Compound  Space group  Functional  Result  lab value
ZrSiS4  C2/m  vdW-DF-cx  density 3.03 g/cm³; energy above competing phases 61 meV/atom  -
PrBO3  Pnma  r2SCAN  density 5.51 g/cm³; energy above competing phases -94 meV/atom  -
YMgAl  P-62m  PBEsol  density 3.36 g/cm³; states at Fermi level 0.19 per eV per atom  -
LiSc2Cd4Al  P4/mmm  PBEsol  density 6.21 g/cm³; states at Fermi level 0.33 per eV per atom  -
AcTe2S  Cmcm  r2SCAN+rVV10  density 7.05 g/cm³; energy above competing phases -43 meV/atom; cohesive energy 4.51 eV/atom; states at Fermi level 0.16 per eV per atom  -
Hf2NCl2  P-3m1  PBEsol  density 8.19 g/cm³; states at Fermi level 0.22 per eV per atom  -
platinum diboride (PtB2)  R-3m  r2SCAN  density 11.39 g/cm³; energy above competing phases 459 meV/atom; cohesive energy 5.70 eV/atom; states at Fermi level 0.37 per eV per atom  -
LuAlF6  P312  r2SCAN  density 5.23 g/cm³; energy above competing phases 47 meV/atom; cohesive energy 5.73 eV/atom  -
ZnIr2Se4  Fd-3m  r2SCAN+rVV10  density 8.90 g/cm³; energy above competing phases 38 meV/atom; cohesive energy 4.42 eV/atom  -
HfI  P4/nmm  rev-vdW-DF2  density 8.42 g/cm³; energy above competing phases 400 meV/atom; states at Fermi level 0.37 per eV per atom  -
Mo3Tc  Cmcm  r2SCAN  density 10.46 g/cm³; energy above competing phases 35 meV/atom; cohesive energy 5.75 eV/atom; states at Fermi level 0.97 per eV per atom  -
Ca3Au6Ga5  Immm  r2SCAN  density 9.99 g/cm³; energy above competing phases 20 meV/atom; cohesive energy 3.53 eV/atom; states at Fermi level 0.33 per eV per atom  -
Rb2BaHg2F4  C2/m  r2SCAN+rVV10  density 5.67 g/cm³; energy above competing phases 184 meV/atom; cohesive energy 3.49 eV/atom  -
Nb3As2Se5  P42/mnm  r2SCAN  density 7.12 g/cm³; energy above competing phases 67 meV/atom; cohesive energy 4.55 eV/atom  -
ordered K0.5Na0.5SnBr3  R3  r2SCAN  density 3.63 g/cm³; energy above competing phases 33 meV/atom; cohesive energy 2.88 eV/atom  -
NH4BF4  F-43m  r2SCAN+rVV10  density 1.87 g/cm³; energy above competing phases 16 meV/atom; cohesive energy 4.29 eV/atom  NH4BF4 (phase not stated): density = 1.871 g/cm³ (288 K, orthorhombic)
BaZnTiO4  Cc  r2SCAN  density 4.57 g/cm³; cohesive energy 5.63 eV/atom  -
Ti2TcB2  Immm  r2SCAN  density 6.32 g/cm³; energy above competing phases 119 meV/atom; cohesive energy 6.40 eV/atom; states at Fermi level 0.48 per eV per atom  -
YPd2Si2  I4/mmm  r2SCAN  density 6.98 g/cm³; states at Fermi level 0.43 per eV per atom  -
Si17N21  C2/m  r2SCAN  density 3.08 g/cm³; energy above competing phases 53 meV/atom; cohesive energy 5.92 eV/atom  -
CsPbClF2  I4mm  r2SCAN+rVV10  density 5.82 g/cm³; energy above competing phases 32 meV/atom; cohesive energy 3.85 eV/atom  -
ScNi2Al  Fm-3m  r2SCAN  density 5.80 g/cm³; energy above competing phases -12 meV/atom; cohesive energy 4.85 eV/atom; states at Fermi level 0.54 per eV per atom  -
LiC2O2  C2/m  r2SCAN  density 1.91 g/cm³; energy above competing phases 294 meV/atom; cohesive energy 5.62 eV/atom  -
Ta2CSb2  P-3m1  r2SCAN+rVV10  density 10.74 g/cm³; energy above competing phases 84 meV/atom; cohesive energy 6.34 eV/atom; states at Fermi level 0.42 per eV per atom  -